At the r2SCAN+rVV10 level, SrGaSnH (space group P3m1) shows a bulk modulus of 46 GPa.

According to r2SCAN meta-GGA, double perovskite Sr<sub>2</sub>CaIrO<sub>6</sub> has a V/N of 13.8 Å³ per atom.

According to r2SCAN meta-GGA, Pd<sub>4</sub>Au(110) surface (space group Immm) has an E<sub>surf</sub> of 1.41 J/m2.

At the r2SCAN meta-GGA level, Li<sub>3</sub>YPt<sub>2</sub> (space group C2/m) shows a formation enthalpy of -0.72 eV atom⁻¹.